Crystal, Space group, Method, Remark, Enthalpy of mixing ΔH_mix from the Pnnm end members Mg2C3 and Ca2C3 [meV/atom]
Ca3MgC6, Pm, HSE06, doubtful: the cell and its end members may not have kept one structure, 18.8